Simulation summary

Calculations on CdCr4O9 [P4/n] with PBE+U yield a net spin moment of 0.6 μ_B/atom.

Calculations on Gd2CoGa4Al4 [P4/mmm, #123] (+1.2% shear strain between [110] and [001]) with DFT-PBE yield a net spin moment of 1.3 μ_B/atom.

With vdW-DF-cx, we obtain for VPtS2Se2 [P-3m1, #164] (+1.6% biaxial strain in the (0001) plane) a net spin moment of 0.2 μ_B/atom.

When Co (hexagonal, P63/mmc) is measured, the saturation moment per atom is 1.715 μB (near 0 K). With DFT-PBEsol, we obtain for Co [I4/mmm] a net spin moment of 1.7 μ_B/atom.

With DFT-PBE, we obtain for CaVCl5 [C2/c] a net spin moment of 0.3 μ_B/atom.

Calculations on TaVSn2S6TeSe [P3m1, #156] (+2.4% biaxial strain in the (0001) plane, other dimensions held) with vdW-DF-cx yield a net spin moment of 0.1 μ_B/atom.

With DFT-PBEsol, we obtain for TiHf2VO8 [P2, #3] a net spin moment of 0.1 μ_B/atom.

With DFT-PBEsol, we obtain for VWO5 [Pmn21, #31] (-1.2% biaxial strain in the (001) plane) a net spin moment of 0.1 μ_B/atom.